{"formula": "GdYH2Br4", "sg": "P-6m2", "xc": "r2SCAN+rVV10", "net magnetic moment μ [Bohr magnetons per atom]": 0.00}
{"formula": "Pd6AuZn", "sg": "C2/m", "xc": "DFT-r2SCAN", "elastic stiffness C46 [GPa]": -0.1}
{"formula": "BaSrHfZrO6", "sg": "P2_1", "xc": "DFT-HSE06", "theoretical direct gap E_g^dir [eV]": 5.21, "theoretical band gap including spin-orbit coupling [eV]": 5.18, "theoretical lowest direct energy gap with spin–orbit effects [eV]": 5.19}
{"formula": "MoPd9Au2", "sg": "P4/mmm", "xc": "DFT-r2SCAN", "total DOS at the Fermi energy calculated with SOC [per eV per atom]": 0.94}
{"formula": "Rb3CeSc3Se8", "sg": "R-3m", "xc": "r2SCAN+rVV10", "principal EFG component V_zz at the Rb site [×10²¹ V/m²]": -5.91, "EFG asymmetry (Rb)": 0.62, "Rb quadrupolar coupling constant C_Q (absolute value) [MHz]": 19.1, "highest NQR transition frequency for Rb [MHz]": 10.1, "principal EFG component V_zz at the Ce site [×10²¹ V/m²]": 5.68, "EFG asymmetry (Ce)": 0.00}
{"formula": "NaBBr3", "sg": "P2_1/c", "xc": "r2SCAN+rVV10", "electron band mass [mₑ]": 0.97}
{"formula": "SrNi2In", "sg": "R3m", "xc": "DFT-r2SCAN", "bare Drude plasma energy [eV]": 3.38, "lowest unscreened intraband plasma energy over electric-field directions [eV]": 2.26, "lowest bulk plasmon energy [eV]": 10.36, "plasmonic FOM (−Re ε/Im ε) at 633 nm": 0.51, "solar absorptance of an opaque sample [%]": 41, "visible light transmittance of a 10 nm film [%]": 35}
{"formula": "MgCo2RhC", "sg": "P4/mmm", "xc": "DFT-r2SCAN", "minimum cobalt–carbon bond distance d_min [Å]": 1.91, "minimum rhodium–carbon bond distance d_min [Å]": 2.01, "minimum magnesium–rhodium bond distance d_min [Å]": 2.70}
{"formula": "BiAuSe", "sg": "P3m1", "xc": "r2SCAN+rVV10", "average partial charge on bismuth by Bader partitioning [e]": 0.87, "average partial charge on gold by Bader partitioning [e]": -0.33, "average partial charge on selenium by Bader partitioning [e]": -0.54}
{"formula": "Sr4CaAg2", "sg": "P2_1/m", "xc": "DFT-r2SCAN", "bulk resistivity times mean free path along the axis where the product is largest [×10⁻¹⁶ Ω m²]": 30.0}
{"formula": "Na5P3O10 (sodium tripolyphosphate)", "sg": "C2/c", "xc": "DFT-r2SCAN", "average partial charge on sodium by Bader partitioning [e]": 0.90, "average partial charge on phosphorus by Bader partitioning [e]": 3.84, "average partial charge on oxygen by Bader partitioning [e]": -1.60}
{"formula": "MnRhSnO6", "sg": "P4_2nm", "xc": "r2SCAN+U", "m_e* (DOS) [mₑ]": 7.8, "effective conduction band density of states (300 K) [cm^-3]": 5.4e+20, "gap to the next-higher conduction band in the same spin channel [eV]": 0.00, "absolute energy difference between the majority- and minority-spin conduction band edges [eV]": 1.00, "effective mass (holes) [mₑ]": 4.2, "density-of-states mass m_d* for holes [mₑ]": 6.7}
{"formula": "SrFeGa3", "sg": "Pm-3m", "xc": "DFT-r2SCAN", "bare Drude plasma energy [eV]": 2.27, "lowest bulk plasmon energy [eV]": 13.07, "solar absorptance of an opaque sample [%]": 48, "visible light transmittance of a 10 nm film [%]": 19, "average interband ε₂ between 800 and 2500 nm": 19}
{"formula": "Cu2Au4Zn5", "sg": "P2/m", "xc": "DFT-r2SCAN", "bulk modulus K [GPa]": 126}
{"formula": "NbSb", "sg": "Cmcm", "xc": "DFT-r2SCAN", "lightness (L*)": 77, "redness (a*)": 1, "CIE b*": 4, "C*": 4}
{"formula": "SrSiN2", "sg": "I-42d", "xc": "DFT-r2SCAN", "principal EFG component V_zz at the Sr site [×10²¹ V/m²]": 7.24, "EFG asymmetry (Sr)": 0.00, "Sr quadrupolar coupling constant C_Q (absolute value) [MHz]": 53.4, "highest NQR transition frequency for Sr [MHz]": 8.90, "principal EFG component V_zz at the Si site [×10²¹ V/m²]": 1.52, "EFG asymmetry (Si)": 0.00}